First-principles data

According to r²SCAN, Pt replacing Ge at a full screw dislocation in Ge [Fd-3m, No. 227] (Burgers vector 1/2⟨110⟩, line along ⟨110⟩, core structure: glide set, reconstructed with a double period, one defect per 16.1 Å of line) has a dNN(Pt), bulk, q = 0 of 2.4 Å, a Löwdin atomic charge on Pt in the bulk (q = 0) of 0.40 e and a ΔV_rel (bulk, q = 0) of -1.4 Å3. According to r²SCAN, Pt_Si at the extrinsic Frank partial in Si [Fd-3m, No. 227] (Burgers vector 1/3⟨111⟩, line along ⟨110⟩, fault plane (111), core structure: 5/7 ring, with every atom fourfold, one defect per 15.4 Å of line) has a dNN(Pt), bulk, q = 0 of 2.33 Å, a Löwdin atomic charge on Pt in the bulk (q = 0) of 0.39 e and a ΔV_rel (bulk, q = 0) of -2.2 Å3. According to PBEsol, substitutional Pt on the Cu site at the 1/2⟨110⟩ 60° dislocation in Cu [Fm-3m, No. 225] (Burgers vector 1/2⟨110⟩, line along ⟨110⟩, glide plane (111), one defect per 7.6 Å of line) has a dNN(Pt) at the dislocation core of 2.51 Å, a Löwdin charge on Pt at the dislocation core of -0.26 e, a core-centre distance of the minimum-energy site of 3.5 Å and a ΔV/V (Voronoi) of its most favorable site in the clean core of 5.9 %.